With DFT (r2SCAN), we obtain for the (10-11) surface of Ba2MnIr3O12 in R-3m (ending in O over 2 O and, on the other side, ending in 3 O over MnIr2) a mean surface excess energy per unit area of 1.01 J m-2 and a mean direction-averaged surface stress (tensile positive) of -0.1 N/m.
With DFT (r2SCAN), we obtain for the (001) surface plane of WMnIr6 in P4/mmm (top layer WMnIr2, then 4 Ir and, on the other side, top layer 4 Ir, then WMnIr2) a mean surface excess energy per unit area of 3.29 J m-2 and a mean direction-averaged surface stress (tensile positive) of 2.7 N/m.
With DFT (r2SCAN), we obtain for the (101) surface of Cu2FeSnS4 in I-42m (ending in half a plane of Sn over S) a mean surface excess energy per unit area of 0.58 J m-2 and a mean direction-averaged surface stress (tensile positive) of 0.4 N/m.
With DFT (r2SCAN), we obtain for the (100) surface plane of filled skutterudite SrRu4Sb12 (top layer 4 Sb, then 4 Ru and, on the other side, top layer SrSb4, then 4 Sb) a mean surface excess energy per unit area of 0.85 J m-2 and a mean direction-averaged surface stress (tensile positive) of -0.1 N/m.
Calculations on the (001) surface of Ni3Pt in Pmmm (ending in Ni over Ni and Pt and, on the other side, ending in Ni over Pt) with DFT (r2SCAN) yield a mean surface excess energy per unit area of 2.36 J m-2 and a mean direction-averaged surface stress (tensile positive) of 1.5 N/m.
With DFT (r2SCAN), we obtain for the (10-11) surface plane of C14 TiZn2 (top layer a half layer of Ti, then 2 Zn and, on the other side, top layer a half layer of Ti, then TiZn) a mean surface excess energy per unit area of 1.82 J m-2 and a mean direction-averaged surface stress (tensile positive) of 1.4 N/m.
With r2SCAN+rVV10, we obtain for the (10-10) surface plane of Sr5Bi3 in P63/mcm (top layer SrBi, then Sr and, on the other side, top layer Sr, then Sr and Bi) a mean surface excess energy per unit area of 0.68 J m-2 and a mean direction-averaged surface stress (tensile positive) of 0.5 N/m.
With DFT (r2SCAN), we obtain for the (110) surface plane of filled skutterudite Co4SnSb12 (top layer Sb, then 2 Sb and, on the other side, top layer 2 Sb, then Co2Sb2) a mean surface excess energy per unit area of 0.75 J m-2 and a mean direction-averaged surface stress (tensile positive) of 0.5 N/m.
With DFT (r2SCAN), we obtain for the (10-11) surface of Sr4HfO6 in R-3c (ending in Sr over O and, on the other side, ending in O over 2 Sr) a mean surface excess energy per unit area of 1.02 J m-2, an energy of filled surface states above the top of the valence band of 0.35 eV, a lowest empty surface level below the bottom of the conduction band of 1.29 eV and a mean direction-averaged surface stress (tensile positive) of 0.7 N/m.
With DFT (r2SCAN), we obtain for the (110) surface plane of MnNi4 in I4/m (top layer a half layer of Ni, then Ni, Ni and Ni and, on the other side, top layer a half layer of Ni, then Mn) a mean surface excess energy per unit area of 2.45 J m-2 and a mean direction-averaged surface stress (tensile positive) of 2.1 N/m.
With DFT (r2SCAN), we obtain for the (001) surface of La2PtCu in Pmc21 (ending in La over Pt and, on the other side, ending in La over Cu) a mean surface excess energy per unit area of 1.07 J m-2 and a mean direction-averaged surface stress (tensile positive) of 1.5 N/m.
With r2SCAN+rVV10, we obtain for the (001) surface plane of La4GeAsSe2 in P2/m (top layer a half layer of La, then GeSe, 2 La and AsSe and, on the other side, top layer a half layer of La, then AsSe, 2 La and GeSe) a mean surface excess energy per unit area of 1.43 J m-2 and a mean direction-averaged surface stress (tensile positive) of -0.1 N/m.
With DFT (r2SCAN), we obtain for the (100) surface of Ba2SrRhO6 in C2/m (ending in 2 O over SrRh and, on the other side, ending in O over 2 Ba) a mean surface excess energy per unit area of 0.85 J m-2 and a mean direction-averaged surface stress (tensile positive) of 0.8 N/m.
Calculations on the (001) surface plane of YAg2CuF8 in P-1 (top layer 0.5 Ag (out of AgF), then F, F, Y, F, F, AgF and F and, on the other side, top layer Ag0.5F (out of AgF), then F) with DFT (r2SCAN) yield a mean surface excess energy per unit area of 0.55 J m-2 and a mean direction-averaged surface stress (tensile positive) of 0.5 N/m.
Calculations on the (100) surface plane of Co2FeAl in P4/mmm (top layer 2 Co, then FeAl and, on the other side, top layer FeAl, then 2 Co) with DFT (r2SCAN) yield a mean surface excess energy per unit area of 2.77 J m-2 and a mean direction-averaged surface stress (tensile positive) of 2.3 N/m.
With DFT (r2SCAN), we obtain for the (10-11) surface plane of Sr2Mg17 in P63/mmc (top layer 2 Mg (out of 3 Mg), then Sr and, on the other side, top layer Mg (out of 3 Mg), then Sr) a mean surface excess energy per unit area of 0.76 J m-2 and a mean direction-averaged surface stress (tensile positive) of 0.3 N/m.
Calculations on the (001) surface plane of Na2YbCdSb2 in Pmc21 (top layer a half layer of Na, then Cd and, on the other side, top layer a half layer of Na, then Yb) with r2SCAN+rVV10 yield a mean surface excess energy per unit area of 0.72 J m-2 and a mean direction-averaged surface stress (tensile positive) of 0.0 N/m.
Calculations on the (101) surface plane of AgCuAl2Te4 in I-4 (top layer Te, then Al and, on the other side, top layer Cu, then Te) with r2SCAN+rVV10 yield a mean surface excess energy per unit area of 0.49 J m-2 and a mean direction-averaged surface stress (tensile positive) of 0.2 N/m.
With DFT (r2SCAN), we obtain for the (111) surface plane of Heusler Rh2MnSn (top layer Rh, then Sn and, on the other side, top layer Mn, then Rh) a mean surface excess energy per unit area of 1.87 J m-2 and a mean direction-averaged surface stress (tensile positive) of 1.2 N/m.
With DFT (r2SCAN), we obtain for the (01-12) surface plane of CaFe2Ti2(PO4)6 in R3 (top layer CaO (out of CaO3), then O and, on the other side, top layer 2 O (out of CaO3), then O) a mean surface excess energy per unit area of 0.66 J m-2, an energy of filled surface states above the top of the valence band of 0.37 eV and a mean direction-averaged surface stress (tensile positive) of 0.3 N/m.
With DFT (r2SCAN), we obtain for the (0001) surface plane of Ni31Si12 in P321 (top layer 3 Ni, then Ni and, on the other side, top layer 3 Ni, then Si) a mean surface excess energy per unit area of 2.11 J m-2 and a mean direction-averaged surface stress (tensile positive) of 1.4 N/m.
With DFT (r2SCAN), we obtain for the (010) surface of BaV8O16 in P-1 (ending in half a plane of O over Ba and, on the other side, ending in half a plane of O over 2 V) a mean surface excess energy per unit area of 0.98 J m-2 and a mean direction-averaged surface stress (tensile positive) of -0.8 N/m.
Calculations on the (11-23) surface of CeSc3(BO3)4 in R32 (ending in O over 2 O, O and Ce and, on the other side, ending in O over 2 O and B) with r2SCAN+U yield a mean surface excess energy per unit area of 1.15 J m-2 and a mean direction-averaged surface stress (tensile positive) of 0.7 N/m.
Calculations on the (001) surface plane of Ni3PdSi4 in Pmm2 (top layer 2 Ni, then 2 Si and, on the other side, top layer NiPd, then 2 Si) with DFT (r2SCAN) yield a mean surface excess energy per unit area of 1.40 J m-2 and a mean direction-averaged surface stress (tensile positive) of 1.2 N/m.